DFT results

bare TiN (100) substrate, surface Ti atom (bonded to 5 N, and to 2 N of the adsorbate; 0.2 Å above the adsorbate-free surface's top heavy atom) beside intact adsorbed N2O, coverage = 0.86/nm2 by r2SCAN ΔSCF on r2SCAN+rVV10 geometries (remark: its lab check passed, but had no case like this; its calibration, in a metal, may not carry over; at best metastable, as a reacted form is lower) => core-level Ti 2p3/2 binding energy (from the Fermi level, calibrated to one measured line) 455.08 eV